DFT results

According to DFT-r2SCAN, CrB-type ScGa has a reflectance at 450 nm of 41 %, a reflectance at 550 nm of 47 %, a reflectance at 633 nm of 51 % and a reflectance at 650 nm of 51 %.
At the r2SCAN+rVV10 level, In2TiTa2Se6 (space group C2/m) shows a reflectance at 450 nm of 31 %, a reflectance at 550 nm of 38 %, a reflectance at 633 nm of 42 % and a reflectance at 650 nm of 42 %.
At the DFT-r2SCAN level, CaNiAl5 (space group P4/mmm) shows a reflectance at 450 nm of 55 %, a reflectance at 550 nm of 62 %, a reflectance at 633 nm of 58 % and a reflectance at 650 nm of 58 %.
According to DFT-r2SCAN, Sc2CrCo3 (space group P6_3/mmc) has a reflectance at 450 nm of 55 %, a reflectance at 550 nm of 57 %, a reflectance at 633 nm of 59 % and a reflectance at 650 nm of 59 %.
According to DFT-r2SCAN, SrCuAuSn2 (space group I-4m2) has a reflectance at 450 nm of 54 %, a reflectance at 550 nm of 47 %, a reflectance at 633 nm of 43 % and a reflectance at 650 nm of 41 %.
At the r2SCAN+rVV10 level, PtBi4 (space group C2/c) shows a reflectance at 450 nm of 61 %, a reflectance at 550 nm of 58 %, a reflectance at 633 nm of 58 % and a reflectance at 650 nm of 58 %.
At the r2SCAN+rVV10 level, BaYbAsBr (space group R3m) shows a reflectance at 450 nm of 23 %, a reflectance at 550 nm of 23 %, a reflectance at 633 nm of 22 % and a reflectance at 650 nm of 22 %.
According to DFT-r2SCAN, Ca2RhIrGe4 (space group Amm2) has a reflectance at 450 nm of 40 %, a reflectance at 550 nm of 43 %, a reflectance at 633 nm of 46 % and a reflectance at 650 nm of 47 %.
According to DFT-r2SCAN, TiMo2Ge6 (space group C222) has a reflectance at 450 nm of 52 %, a reflectance at 550 nm of 56 %, a reflectance at 633 nm of 56 % and a reflectance at 650 nm of 56 %.
At the DFT-r2SCAN level, CaGaGe (space group P6_3/mmc) shows a reflectance at 450 nm of 50 %, a reflectance at 550 nm of 50 %, a reflectance at 633 nm of 54 % and a reflectance at 650 nm of 54 %.
According to DFT-r2SCAN, Fe2Ni9Zn (space group P4/mmm) has a reflectance at 450 nm of 65 %, a reflectance at 550 nm of 69 %, a reflectance at 633 nm of 70 % and a reflectance at 650 nm of 70 %.
According to DFT-r2SCAN, La2Ag3Al5 (space group P-4m2) has a reflectance at 450 nm of 59 %, a reflectance at 550 nm of 66 %, a reflectance at 633 nm of 63 % and a reflectance at 650 nm of 62 %.
According to DFT-r2SCAN, Mg3AuGa3 (space group C2/m) has a reflectance at 450 nm of 69 %, a reflectance at 550 nm of 65 %, a reflectance at 633 nm of 65 % and a reflectance at 650 nm of 65 %.
According to DFT-r2SCAN, Fe2CoSi (space group Pmmm) has a reflectance at 450 nm of 50 %, a reflectance at 550 nm of 52 %, a reflectance at 633 nm of 56 % and a reflectance at 650 nm of 56 %.
According to DFT-r2SCAN, antiperovskite Sc3AlC (space group Pm-3m) has a reflectance at 450 nm of 59 %, a reflectance at 550 nm of 46 %, a reflectance at 633 nm of 40 % and a reflectance at 650 nm of 40 %.
According to DFT-r2SCAN, PtAg6 (space group R-3m) has a reflectance at 450 nm of 62 %, a reflectance at 550 nm of 66 %, a reflectance at 633 nm of 72 % and a reflectance at 650 nm of 74 %.